First-principles data

Ag2La (space group Imma) / GGA-PBE / net moment: 0.00 μB/atom
Sn dopant in Al28Ga18In2N48 / HSE (32% exact exchange) / energy over the unstrained binaries: 33 meV per cation
Ac2I2Tl (space group R-3m) / vdW-DF3-opt2 / energy of formation: -0.97 eV/atom
L10 PtV / GGA-PBE / density: 14.31 g/cm³ / energy above competing phases: 2 meV/atom / cohesive energy: 6.02 eV/atom / states at Fermi level: 0.66 per eV per atom